Simulation summary

Calculations on an O atom (of a hydroxyl; neighbours Zn at 1.98 Å (which has 4 O), Zn at 1.99 Å (5 O), In at 2.13 Å (5 O); H at 1.030 Å; 1.03 Å from the defect) at interstitial H (charge +1; as a hydroxyl; nearest metals Zn at 2.4 Å, Zn at 2.5 Å, Zn at 2.6 Å, Ga at 2.6 Å and In at 2.6 Å) in a-InGaZnO4 (cooling rate 270 K/ps) (1 eV line broadening, absolute energy scale set by the measured peak of ZnO) with LAK with a full core hole on r2SCAN geometries (remark: not checked against measurements; a learned potential made the glass) yield a σ_peak (O K-edge absorption, 1st of 2 peaks) of 1.45 Mb and a cross section at the 2nd of 2 maxima in the O K-edge NEXAFS of 0.34 Mb.